## 4H-zinc sulfide (P6_3mc, #186), (0001) plane strained biaxially by -3%
revPBE+D3(BJ) results
E_strain: 18.91 meV per atom

## polar orthorhombic zirconia, ε = +2.25% along [001], all other strain components zero
GGA-PBE results
E_strain: 6.347 meV per atom
uniaxial tensile stress (negative in compression): 7.898 GPa

## Ta3SbO10 (Pmm2, #25)
GGA-PBEsol results
calculated band gap: 1.29 eV

## Pb2HfNbO6 (Fm-3m, #225)
SCAN results
formation energy from the elements: -2.45 eV atom⁻¹